| compound | symmetry | system | method | result |
|---|---|---|---|---|
| SnPdTi₆ | No. 200 | - | DFT (PBEsol) | enthalpy of formation -0.36 eV atom⁻¹ |
| ordered Mg₀.₅Cd₀.₂₅Zn₀.₂₅Te | No. 25 | - | r2SCAN+D3(BJ)-ATM | static ε_r 8.8 |
| MgCaSrSe₃ | No. 15 | - | evGW@r2SCAN | computed band-gap energy 4.00 eV |
| ordered AlP₀.₂₅As₀.₅Sb₀.₂₅ | No. 160 | under an applied pressure of 3 GPa | HSE12s | computed band-gap energy 0.84 eV |